Calculated properties

When Dy4FeCd in F-43m is calculated with PBE, the V/N is 25.2 A^3/atom.
We ran PBEsol on Cs2AuCuO4 in Amm2 and found that its V/N is 22.9 A^3/atom.